Computed values

We ran r²SCAN on a carbon substitutional on boron paired with a carbon substitutional on boron (C(B)–C(B)) in BN in No. 216 (defect charge of 0) and found that its Bader charge of B (one atom 3.8 Å from the defect's centre) is 2.20 e.